Simulation summary

| Compound | System | Functional | Remark | Result |
|---|---|---|---|---|
| interstitial H near the HfO2/GaAs(110) interface | 0.2 Å into the GaAs from interface 2, the lower (110) face of GaAs against HfO2, bonded to 1 O at charge +1, bonded to 2 Hf at charge -1 | HISS | one site in one model; its depth differs with its charge; the same calculation in HSE06 missed its lab check | effective correlation energy U (charge 0) -1.86 eV |
| N on O's site near the interface of amorphous SiO2 on amorphous InGaZnO4 | 3.0 Å into the amorphous InGaZnO4 from interface 1, at a site bonded to 1 Ga + 1 In + 2 Zn | DFT-r2SCAN | one site in one model; includes a wider rearrangement of the stack; not converged with the cell's size; an unsure charge correction; its depth differs with its charge; the same calculation in HSE06 missed its lab check | effective correlation energy U (charge +4) -0.68 eV; effective correlation energy U (charge +3) -0.07 eV; effective correlation energy U (charge +2) -1.23 eV |
| O vacancy near the interface of amorphous SiO2 on monolayer MoS2 | distance to interface 2 = 4.0 Å, in a-SiO2, Si coordination number 2 | r²SCAN+rVV10 | one site in one model; the same calculation in HSE06 missed its lab check | effective correlation energy U (charge +1) -0.25 eV |
| H_i in the interfacial region of HfSiO4 on Si(001) | 0.1 Å into the Si from interface 1, the upper (001) face of Si against HfSiO4, bonded to 1 O at charge +1, bonded to 1 Si at charge -1 | TASK | one site in one model; includes a wider rearrangement of the stack; its rebonding leaves an atom further out short of a bond; not converged with the cell's size; its depth differs with its charge; the same calculation in HSE06 missed its lab check | effective correlation energy U (charge 0) -1.49 eV |
| V_O defect in the interface region of Si2N2O on Si(001) | distance to interface 1 = 4.0 Å, in a-Si2N2O, Si coordination number 2 | TASK | one site in one model; the same calculation in HSE06 missed its lab check | effective correlation energy U (charge +1) -1.43 eV |
| interstitial C near the interface between nitrided SiO2 and the polar faces of 4H-SiC | 5.5 Å into the amorphous SiO2 from interface 1, the Si face, (0001), of 4H-SiC against nitrided SiO2, bonded to 1 O + 1 Si at charge +2, bonded to 1 O + 2 Si at charge -1 | TASK | one site in one model; includes a wider rearrangement of the stack; the same calculation in HSE06 missed its lab check | effective correlation energy U (charge +1) -0.74 eV |
| O interstitial in amorphous In2O3 | where, in charge state 0, a peroxide bond joins an O with 2.15 and 2.40 Å bonds to In and an O with 2.20, 2.23 and 2.26 Å bonds to In | HSE06 (relaxed in HSE06) | a learned potential made the glass; not checked against measurements, and a related check on crystals missed; one site in one model; a lower form of another sort isn't counted | effective correlation energy U -1.30 eV |
| interstitial O atom in the vicinity of the a-HfO2/a-InGaZnO4 interface | 0.8 Å into the amorphous InGaZnO4 from interface 2, bonded to 1 Hf + 1 In + 1 O at charge +1, bonded to 1 Ga + 2 Hf at charge -2 | TASK | one site in one model; includes a wider rearrangement of the stack; the defect moves or rebonds away from this site; not converged with the cell's size; its depth differs with its charge; the same calculation in HSE06 missed its lab check | effective correlation energy U (charge -1) -1.48 eV |
| interstitial-type O defect near the interface of an orthorhombic Hf0.5Zr0.5O2(100) layer on non-crystalline SiO2 | depth of 4.4 Å in amorphous SiO2 from interface 1, 2 Si neighbor(s) in charge state 0, 2 Si neighbor(s) in charge state -2 | DFT-HSE06 | one site in one model; the defect moves or rebonds away from this site; not converged with the cell's size; its depth differs with its charge; this method missed its lab check | effective correlation energy U (charge -1) 1.55 eV |
| interstitial H atom in the vicinity of the a-La2O3/a-SiO2 interface | 3.1 Å deep in the a-La2O3 layer measured from interface 1, with bonds to 1 La and 1 O when charged +1, and to 3 La when charged -1 | TASK | one site in one model; the H stays a proton, with its electrons on the stack's own atoms; the same calculation in HSE06 missed its lab check | effective correlation energy U (charge 0) -2.25 eV |
| vacant Al site near the boundary between Al2O3 and Al0.25Ga0.75N(0001) | 0.8 Å deep in Al0.25Ga0.75N from interface 1, the Ga-polar (0001) face of Al0.25Ga0.75N in contact with Al2O3, coordinated by 3 N and 1 O | HISS | one site in one model; the defect moves or rebonds away from this site; includes a wider rearrangement of the stack; not converged with the cell's size; the same calculation in HSE06 missed its lab check | effective correlation energy U (charge +3) 0.80 eV; effective correlation energy U (charge +2) 0.40 eV |
| interstitial O atom in the vicinity of the a-ZrO2/a-Al2O3 interface | amorphous Al2O3 side of interface 1, depth 1.5 Å, bound to 1 Al and 3 Zr in the +2 charge state, 3 Al and 1 Zr in the -2 state | HISS | one site in one model; the defect moves or rebonds away from this site; not converged with the cell's size; its depth differs with its charge; the same calculation in HSE06 missed its lab check | effective correlation energy U (charge 0) 2.00 eV |
| Si vacancy near the Si4O5N2/Si(001) interface | 7.7 Å into the Si from interface 1, at a site bonded to 4 Si | DFT-r2SCAN | one site in one model; the same calculation in HSE06 missed its lab check | effective correlation energy U (charge -2) 0.54 eV |
| interstitial O near the interface of amorphous HfO2 on amorphous Al2O3 | 0.1 Å into the amorphous Al2O3 from interface 2, bonded to 1 Al + 2 Hf + 1 O at charge 0, bonded to 1 Al + 2 Hf at charge -2 | DFT-r2SCAN | one site in one model; not converged with the cell's size; the same calculation in HSE06 missed its lab check | effective correlation energy U (charge -1) -0.16 eV |
| N substituting for O near the a-Al2O3/a-InGa3Zn2O8 interface | interface 1, depth 1.2 Å into a-Al2O3, CN(Al) = 2, CN(Ga) = 1 | TASK | one site in one model; includes a wider rearrangement of the stack; not converged with the cell's size; an unsure charge correction; the same calculation in HSE06 missed its lab check | effective correlation energy U (charge +4) 1.33 eV; effective correlation energy U (charge +3) -0.55 eV |
| interstitial O atom in the vicinity of the a-HfO2/a-In2O3 interface | amorphous In2O3 side of interface 1, depth 1.0 Å, bound to 1 Hf and 2 In in the +2 charge state, 2 Hf and 2 In in the -2 state | TASK | one site in one model; the defect moves or rebonds away from this site; not converged with the cell's size; the same calculation in HSE06 missed its lab check | effective correlation energy U (charge +1) -0.65 eV |